Relaxed structures from a DFT study of Si on Ga's site at the Ga core of the Frank partial of vacancy type in GaAs (F-43m)

They can include metastable forms and reference structures, such as a clean host or a free molecule. Learned potentials proposed many of the starting structures, and made any amorphous part.

The defect in the dipole's cell (As308Ga307Si, net moment 1 μB), relaxed in r2SCAN:
616
Lattice="21.3215 -21.2769 -1.8854 20.0624 21.2769 1.9412 0 0 16.0337" pbc="T T T"
As 23.972 -11.874 0.049
Ga 26.292 -11.039 0.028
As 26.295 -8.579 0.033
Ga 28.542 -7.61 0.008
As 33.071 -7.452 0.033
Ga 7.865 -6.639 0.043
As 28.523 -5.2 0.023
Ga 24.01 -4.544 0.04
As 7.914 -4.172 0.032
Ga 30.571 -3.875 0.033
As 35.283 -3.729 0.049
Ga 10.278 -3.617 -0.034
Ga 3.353 -2.959 0.029
As 24.081 -2.109 0.036
Ga 29.541 -1.703 0.034
Ga 26.348 -1.242 0.016
As 3.494 -0.474 0.041
As 19.107 -18.341 0.089
Ga 21.496 -17.579 0.091
As 21.585 -15.116 0.071
Ga 23.944 -14.338 0.059
Ga 16.949 -14.098 0.076
As 17.002 -11.635 0.069
Ga 19.35 -10.948 0.064
Ga 12.43 -10.405 0.076
As 19.381 -8.499 0.061
As 12.446 -7.952 0.088
Ga 21.703 -7.756 0.052
Ga 14.814 -7.391 0.058
Ga 35.273 -6.258 0.052
As 21.71 -5.311 0.052
As 14.848 -4.961 0.06
Ga 17.193 -4.328 0.066
Ga 37.639 -2.848 0.055
As 17.241 -1.909 0.088
Ga 19.554 -1.173 0.067
Ga 12.697 -0.596 0.091
As 37.699 -0.351 0.052
Ga 14.957 2.117 0.213
As 12.602 1.736 0.863
Ga 9.474 7.568 1.791
As 7.362 6.181 1.937
As 14.09 7.654 1.923
As 9.536 10.028 1.875
As 16.306 11.027 1.949
Ga 11.685 11.335 1.913
Ga 27.463 -14.292 2.034
As 27.477 -11.788 2.039
Ga 29.689 -10.624 2.015
As 29.764 -8.16 2.03
Ga 25.156 -7.762 2.04
Ga 31.894 -6.787 2.042
As 25.157 -5.308 2.042
Ga 27.419 -4.384 2.027
As 31.9 -4.276 2.037
As 4.503 -3.84 2.031
Ga 6.891 -3.17 2.038
Ga 34.053 -2.937 2.046
As 27.723 -1.948 2.026
Ga 22.982 -1.25 2.044
As 7.165 -0.661 2.027
Ga 4.81 0.313 2.021
Ga 38.949 0.456 2.049
Ga 31.855 1.029 2.014
Ga 25.326 1.961 2.012
As 4.97 2.815 2.007
As 32.16 3.494 2.016
Ga 7.379 3.604 2.014
Ga 34.552 4.038 2.022
As 25.296 4.362 2.025
As 18.535 4.524 2.043
Ga 27.64 4.901 2.001
Ga 20.82 5.306 2.024
As 34.652 6.522 2.011
As 27.733 7.337 2.015
As 20.842 7.744 1.993
Ga 30.105 7.863 2.003
Ga 23.154 8.482 1.995
Ga 16.332 8.584 1.963
As 30.124 10.317 1.999
As 23.186 10.923 1.982
Ga 25.526 11.602 1.987
Ga 18.61 11.867 1.964
As 25.563 14.048 1.977
As 18.636 14.323 1.954
Ga 20.976 15.104 1.965
As 21.045 17.563 1.957
As 22.68 -18.408 2.1
Ga 17.945 -17.487 2.092
As 25.121 -15.15 2.066
As 18.066 -15.009 2.079
Ga 20.429 -14.275 2.077
As 20.483 -11.812 2.067
As 13.542 -11.343 2.07
Ga 22.82 -11.043 2.056
Ga 15.897 -10.72 2.073
As 22.846 -8.584 2.053
As 15.921 -8.27 2.073
As 8.959 -7.57 2.053
Ga 18.27 -7.624 2.066
Ga 11.308 -6.965 2.062
As 18.296 -5.187 2.07
As 11.324 -4.484 2.067
Ga 20.61 -4.456 2.059
Ga 13.733 -4.115 2.065
As 20.68 -2.017 2.062
As 13.702 -1.721 2.072
Ga 16.078 -1.075 2.079
As 34.038 -0.296 2.053
As 23.016 1.178 2.056
As 16.257 1.316 2.091
Ga 18.523 2.094 2.06
Ga 13.989 5.259 2.127
As 11.567 4.747 2.53
As 12.746 1.496 3.382
As 10.85 6.883 3.668
Ga 12.896 8.279 3.907
As 12.892 10.713 3.923
As 15.149 14.252 3.943
As 17.504 17.6 3.947
As 19.965 20.876 3.947
Ga 26.282 -11.036 4.044
As 26.291 -8.573 4.046
As 12.448 -7.939 4.043
Ga 28.525 -7.573 4.026
As 33.078 -7.467 4.043
As 28.522 -5.17 4.036
Ga 24.022 -4.533 4.049
Ga 30.582 -3.85 4.04
As 35.284 -3.732 4.047
Ga 3.353 -2.962 4.028
Ga 29.49 -1.698 4.036
As 3.497 -0.478 3.999
Ga 1.16 0.395 3.994
Ga 35.357 0.523 4.032
Ga 21.861 2.022 4.045
Ga 15.04 2.113 4.026
As 8.557 2.611 4.043
As 35.623 3.052 4.03
Ga 3.751 3.649 3.993
As 21.909 4.455 4.037
Ga 31.151 4.47 4.048
Ga 24.209 5.199 4.042
Ga 17.427 5.347 4.046
As 31.197 6.927 4.018
Ga 33.571 7.473 4.019
As 24.268 7.625 4.001
As 17.435 7.781 3.988
Ga 26.607 8.273 3.984
Ga 19.729 8.588 3.998
As 26.643 10.705 3.985
As 19.746 11.035 3.975
Ga 29.016 11.25 3.998
Ga 15.129 11.773 3.952
Ga 22.072 11.797 3.983
As 22.119 14.252 3.972
Ga 24.472 14.965 3.982
Ga 17.466 15.13 3.956
Ga 19.872 18.399 3.956
As 19.109 -18.342 4.1
Ga 21.498 -17.583 4.104
As 21.584 -15.119 4.084
Ga 23.942 -14.342 4.073
Ga 16.951 -14.101 4.081
As 23.967 -11.875 4.062
As 17.005 -11.638 4.074
Ga 19.352 -10.947 4.071
Ga 12.437 -10.392 4.059
As 19.385 -8.497 4.068
Ga 21.709 -7.752 4.059
Ga 14.813 -7.371 4.083
Ga 7.86 -6.64 4.059
Ga 35.276 -6.262 4.057
As 21.72 -5.304 4.06
As 14.838 -4.935 4.092
Ga 17.188 -4.325 4.075
As 7.901 -4.171 4.063
Ga 37.64 -2.849 4.061
As 24.09 -2.091 4.054
As 17.239 -1.906 4.065
Ga 26.378 -1.264 4.055
Ga 19.55 -1.167 4.054
Ga 12.703 -0.788 4.132
As 37.705 -0.351 4.051
Ga 8.243 0.109 4.147
As 30.468 0.538 4.057
As 26.438 1.153 4.069
As 19.564 1.264 4.089
As 28.741 4.078 4.069
As 15.167 4.506 4.089
Ga 10.269 -3.646 4.173
Ga 11.033 3.094 4.248
As 10.348 -1.228 4.812
Si 28.595 1.84 4.78
Ga 9.56 7.33 5.79
As 9.601 9.879 5.834
As 7.349 6.145 5.901
As 13.992 7.527 5.941
Ga 11.687 11.311 5.925
Ga 27.497 -14.313 6.047
As 27.491 -11.804 6.036
Ga 29.719 -10.667 5.958
As 29.776 -8.187 6.005
Ga 31.893 -6.787 6.038
Ga 27.42 -4.392 6.047
As 31.901 -4.271 6.045
As 4.469 -3.854 6.04
As 34.114 -0.331 6.036
Ga 4.664 0.334 6.028
Ga 31.94 0.903 6.046
As 22.949 1.168 6.043
As 4.952 2.817 5.997
As 32.174 3.424 6.041
Ga 7.377 3.597 6.016
Ga 34.551 4.031 6.035
As 25.327 4.351 6.033
Ga 27.649 5.062 6.048
Ga 20.802 5.295 6.043
As 34.653 6.516 6.026
As 27.714 7.454 6.006
As 20.854 7.736 5.999
Ga 30.108 7.888 6.018
Ga 16.246 8.518 5.982
Ga 23.163 8.484 6.004
As 30.132 10.337 6.006
As 23.187 10.922 5.989
As 16.281 10.981 5.963
Ga 25.531 11.582 5.996
Ga 18.589 11.845 5.976
As 25.563 14.034 5.989
As 18.626 14.307 5.964
Ga 20.968 15.096 5.972
As 21.042 17.558 5.962
As 22.692 -18.407 6.113
Ga 17.942 -17.486 6.101
As 25.138 -15.15 6.075
As 18.062 -15.007 6.089
Ga 20.424 -14.275 6.085
As 20.481 -11.811 6.076
As 13.539 -11.313 6.077
Ga 22.817 -11.042 6.066
Ga 15.901 -10.727 6.078
As 22.844 -8.583 6.063
As 15.926 -8.284 6.075
Ga 25.153 -7.76 6.05
As 8.973 -7.576 6.061
Ga 18.27 -7.627 6.074
Ga 11.358 -7.093 6.075
As 25.156 -5.307 6.054
As 18.292 -5.192 6.075
As 11.41 -4.666 6.082
Ga 20.605 -4.461 6.064
Ga 13.745 -4.012 6.099
Ga 6.835 -3.17 6.061
Ga 34.072 -2.958 6.053
As 20.649 -2.025 6.066
As 27.74 -1.96 6.058
As 13.851 -1.568 6.14
Ga 22.954 -1.26 6.057
Ga 16.199 -1.033 6.086
As 6.92 -0.644 6.081
Ga 38.957 0.454 6.057
As 16.058 1.369 6.131
Ga 25.22 1.929 6.061
Ga 18.39 2.11 6.078
As 18.505 4.536 6.07
Ga 13.894 5.078 6.075
As 12.108 3.434 6.384
As 10.376 -1.188 7.341
Ga 28.611 1.828 7.28
As 10.706 6.868 7.846
Ga 12.826 8.207 7.937
As 12.876 10.667 7.936
Ga 26.293 -11.039 8.045
As 26.296 -8.58 8.049
Ga 28.544 -7.613 8.026
As 33.072 -7.453 8.049
As 28.529 -5.204 8.041
As 7.914 -4.171 8.049
Ga 10.278 -3.617 7.983
Ga 3.354 -2.96 8.046
Ga 26.345 -1.252 8.045
Ga 8.321 0.208 7.965
Ga 1.159 0.397 8.033
As 30.53 0.497 8.018
As 26.402 1.138 8.024
As 8.588 2.819 8.041
As 35.623 3.049 8.04
Ga 3.772 3.649 8.003
As 28.746 4.121 8.004
As 21.916 4.451 8.041
Ga 31.137 4.495 8.022
Ga 24.214 5.199 8.026
As 31.213 6.948 8.02
Ga 33.576 7.5 8.025
As 24.267 7.625 8.014
As 17.445 7.78 7.983
Ga 26.608 8.267 8.033
Ga 19.737 8.585 7.993
As 26.64 10.7 8.01
As 19.747 11.032 7.981
Ga 29.01 11.248 8.011
Ga 15.108 11.761 7.958
Ga 22.071 11.792 7.99
As 15.143 14.248 7.952
As 22.11 14.245 7.98
Ga 24.46 14.955 7.987
Ga 17.463 15.13 7.964
As 17.506 17.602 7.955
Ga 19.878 18.402 7.965
As 19.99 20.88 7.955
As 19.107 -18.341 8.107
Ga 21.495 -17.579 8.109
As 21.585 -15.116 8.088
Ga 23.944 -14.338 8.076
Ga 16.951 -14.097 8.093
As 23.973 -11.874 8.066
As 17.004 -11.634 8.086
Ga 19.351 -10.947 8.08
Ga 12.432 -10.401 8.094
As 19.381 -8.498 8.078
As 12.447 -7.949 8.104
Ga 21.704 -7.755 8.068
Ga 14.816 -7.389 8.074
Ga 7.865 -6.639 8.06
Ga 35.273 -6.259 8.068
As 21.71 -5.31 8.069
As 14.848 -4.959 8.076
Ga 24.01 -4.544 8.058
Ga 17.193 -4.327 8.082
Ga 30.577 -3.875 8.053
As 35.285 -3.73 8.066
Ga 37.641 -2.849 8.071
As 24.076 -2.108 8.057
As 17.24 -1.909 8.105
Ga 29.533 -1.708 8.06
Ga 19.552 -1.173 8.085
Ga 12.697 -0.596 8.108
As 3.495 -0.475 8.058
As 37.703 -0.352 8.06
Ga 35.352 0.519 8.057
As 19.573 1.258 8.05
Ga 21.87 2.018 8.055
As 15.109 4.521 8.118
Ga 17.383 5.35 8.08
Ga 14.956 2.117 8.23
Ga 10.716 4.364 8.151
As 12.601 1.736 8.882
Ga 9.475 7.568 9.808
As 14.09 7.654 9.941
As 9.536 10.027 9.892
Ga 11.685 11.334 9.93
Ga 29.689 -10.625 10.032
As 29.764 -8.162 10.049
Ga 27.418 -4.386 10.041
As 4.503 -3.841 10.049
As 27.726 -1.952 10.042
As 7.165 -0.661 10.044
As 34.057 -0.298 10.049
Ga 4.81 0.313 10.039
Ga 31.872 1.014 10.041
As 4.97 2.815 10.025
As 32.16 3.489 10.038
Ga 7.379 3.604 10.031
Ga 34.548 4.039 10.039
As 25.3 4.359 10.039
Ga 27.643 4.919 10.041
Ga 20.819 5.305 10.045
As 7.362 6.181 9.954
As 34.655 6.523 10.029
As 27.729 7.352 10.018
As 20.843 7.743 10.01
Ga 30.104 7.869 10.028
Ga 23.155 8.483 10.016
Ga 16.333 8.584 9.981
As 30.125 10.322 10.016
As 23.186 10.924 9.999
As 16.306 11.026 9.966
Ga 25.527 11.601 10.004
Ga 18.61 11.866 9.982
As 25.564 14.048 9.993
As 18.637 14.323 9.971
Ga 20.976 15.104 9.983
As 21.045 17.563 9.974
As 22.679 -18.408 10.117
Ga 17.94 -17.487 10.109
As 25.12 -15.15 10.083
As 18.065 -15.009 10.096
Ga 20.428 -14.276 10.093
Ga 27.463 -14.293 10.051
As 20.482 -11.813 10.083
As 27.477 -11.789 10.056
As 13.549 -11.333 10.087
Ga 22.82 -11.045 10.072
Ga 15.902 -10.714 10.09
As 22.845 -8.586 10.07
As 15.924 -8.265 10.09
Ga 25.155 -7.764 10.056
As 8.959 -7.568 10.07
Ga 18.272 -7.622 10.083
Ga 11.308 -6.964 10.079
Ga 31.894 -6.789 10.059
As 25.156 -5.312 10.058
As 18.295 -5.186 10.087
As 11.325 -4.483 10.084
Ga 20.609 -4.456 10.076
As 31.901 -4.279 10.057
Ga 13.733 -4.115 10.082
Ga 6.891 -3.17 10.055
Ga 34.056 -2.935 10.062
As 20.678 -2.018 10.079
As 13.703 -1.72 10.089
Ga 22.979 -1.25 10.068
Ga 16.078 -1.075 10.097
Ga 38.948 0.456 10.064
As 22.998 1.178 10.057
As 16.258 1.316 10.107
Ga 25.307 1.954 10.052
Ga 18.524 2.094 10.076
As 18.535 4.524 10.061
Ga 13.989 5.259 10.145
As 11.567 4.747 10.547
As 12.748 1.496 11.401
As 10.849 6.883 11.685
Ga 12.895 8.279 11.924
As 12.892 10.713 11.941
Ga 28.518 -7.58 12.044
Ga 3.353 -2.962 12.045
Ga 29.54 -1.698 12.037
As 3.495 -0.478 12.017
Ga 1.157 0.395 12.012
Ga 35.357 0.521 12.048
Ga 15.043 2.113 12.044
As 35.618 3.052 12.047
Ga 3.751 3.648 12.01
As 31.213 6.942 12.034
Ga 33.577 7.486 12.036
As 24.272 7.621 12.017
As 17.436 7.78 12.005
Ga 26.611 8.271 12.003
Ga 19.731 8.587 12.016
As 26.644 10.704 12.002
As 19.747 11.035 11.993
Ga 29.016 11.252 12.016
Ga 15.129 11.773 11.969
Ga 22.073 11.796 12.001
As 15.149 14.252 11.96
As 22.119 14.252 11.99
Ga 24.473 14.963 12.001
Ga 17.466 15.131 11.972
As 17.504 17.6 11.964
Ga 19.871 18.399 11.973
As 19.964 20.876 11.962
As 19.106 -18.342 12.117
Ga 21.495 -17.584 12.122
As 21.582 -15.12 12.101
Ga 23.941 -14.343 12.09
Ga 16.948 -14.103 12.098
As 23.965 -11.878 12.079
As 17.004 -11.639 12.091
Ga 26.28 -11.04 12.061
Ga 19.351 -10.949 12.088
Ga 12.438 -10.389 12.075
As 26.286 -8.578 12.063
As 19.382 -8.5 12.085
As 12.449 -7.937 12.06
Ga 21.706 -7.757 12.076
As 33.079 -7.468 12.061
Ga 14.814 -7.369 12.1
Ga 7.86 -6.64 12.076
Ga 35.275 -6.261 12.073
As 21.713 -5.312 12.077
As 28.508 -5.18 12.053
As 14.838 -4.934 12.109
Ga 24.013 -4.545 12.065
Ga 17.189 -4.325 12.092
As 7.901 -4.171 12.08
Ga 30.566 -3.874 12.056
As 35.284 -3.732 12.064
Ga 37.639 -2.848 12.078
As 24.088 -2.111 12.07
As 17.239 -1.906 12.082
Ga 19.55 -1.167 12.072
Ga 26.359 -1.247 12.063
Ga 12.703 -0.788 12.149
As 37.705 -0.351 12.065
As 30.547 0.498 12.05
As 26.404 1.139 12.061
As 19.566 1.264 12.105
Ga 21.864 2.019 12.064
As 8.557 2.61 12.06
As 28.739 4.11 12.059
As 15.168 4.506 12.106
As 21.913 4.452 12.053
Ga 31.125 4.487 12.056
Ga 24.217 5.193 12.061
Ga 17.428 5.347 12.064
Ga 10.269 -3.646 12.19
Ga 8.243 0.109 12.164
Ga 11.034 3.094 12.265
As 10.348 -1.229 12.83
Ga 28.621 1.816 12.805
Ga 9.559 7.33 13.806
As 7.349 6.145 13.918
As 9.6 9.879 13.852
Ga 11.686 11.312 13.943
Ga 29.718 -10.666 13.975
As 29.775 -8.186 14.022
Ga 4.663 0.334 14.045
Ga 31.95 0.88 14.048
Ga 25.224 1.91 14.05
As 4.952 2.817 14.014
As 32.157 3.418 14.045
Ga 7.377 3.597 14.033
Ga 34.53 4.029 14.049
As 25.342 4.338 14.043
Ga 27.668 5.058 14.037
As 34.652 6.515 14.041
As 13.992 7.527 13.958
As 27.713 7.454 14.028
As 20.857 7.733 14.016
Ga 30.106 7.89 14.029
Ga 16.246 8.518 13.999
Ga 23.167 8.48 14.02
As 30.133 10.339 14.023
As 23.189 10.92 14.007
As 16.281 10.982 13.98
Ga 25.534 11.577 14.015
Ga 18.588 11.845 13.992
As 25.564 14.03 14.008
As 18.626 14.308 13.981
Ga 20.968 15.096 13.989
As 21.041 17.558 13.979
As 22.691 -18.407 14.129
Ga 17.937 -17.487 14.118
As 25.138 -15.15 14.092
As 18.06 -15.008 14.106
Ga 20.423 -14.276 14.102
Ga 27.497 -14.313 14.064
As 20.48 -11.812 14.093
As 27.491 -11.804 14.053
As 13.538 -11.314 14.093
Ga 22.816 -11.043 14.083
Ga 15.9 -10.728 14.094
As 22.843 -8.584 14.08
As 15.925 -8.285 14.092
Ga 25.152 -7.76 14.068
As 8.973 -7.578 14.079
Ga 18.269 -7.628 14.09
Ga 11.358 -7.093 14.093
Ga 31.893 -6.784 14.055
As 25.156 -5.308 14.07
As 18.291 -5.193 14.093
As 11.41 -4.667 14.099
Ga 20.604 -4.462 14.081
Ga 27.417 -4.377 14.063
As 31.898 -4.27 14.06
Ga 13.745 -4.012 14.116
As 4.468 -3.854 14.057
Ga 6.835 -3.17 14.078
Ga 34.073 -2.953 14.069
As 20.65 -2.027 14.083
As 27.746 -1.947 14.064
Ga 22.957 -1.261 14.069
Ga 16.2 -1.033 14.104
As 6.919 -0.644 14.098
As 34.131 -0.334 14.062
Ga 38.951 0.454 14.076
As 22.946 1.167 14.066
As 16.064 1.369 14.15
Ga 18.397 2.109 14.098
As 18.508 4.535 14.088
Ga 13.894 5.078 14.092
Ga 20.806 5.292 14.059
As 13.852 -1.568 14.157
As 12.108 3.435 14.402
Ga 28.623 1.814 15.277
As 10.376 -1.189 15.358
As 10.705 6.868 15.863
Ga 8.321 0.208 15.982
As 30.544 0.495 16.041
As 26.409 1.142 16.039
Ga 3.771 3.649 16.02
As 28.74 4.11 16.02
Ga 31.125 4.492 16.026
Ga 24.222 5.192 16.025
As 31.212 6.945 16.03
Ga 33.574 7.5 16.037
As 24.27 7.619 16.032
As 17.445 7.78 15.999
Ga 12.826 8.207 15.954
Ga 19.737 8.585 16.008
As 12.876 10.668 15.953
As 26.641 10.693 16.033
As 19.747 11.032 15.997
Ga 29.01 11.246 16.027
Ga 15.108 11.762 15.974
Ga 22.071 11.792 16.006
As 15.142 14.249 15.969
As 22.11 14.245 15.997
Ga 24.46 14.954 16.003
Ga 17.462 15.131 15.981
As 17.504 17.603 15.972
Ga 19.877 18.403 15.982
As 19.986 20.88 15.973
Ga 1.158 0.397 16.05
Ga 35.346 0.52 16.081
As 19.58 1.258 16.074
Ga 21.88 2.016 16.078
As 8.588 2.819 16.057
As 35.616 3.049 16.053
As 21.922 4.449 16.059
As 15.11 4.521 16.134
Ga 17.384 5.35 16.096
Ga 26.611 8.258 16.054
Ga 10.716 4.365 16.168
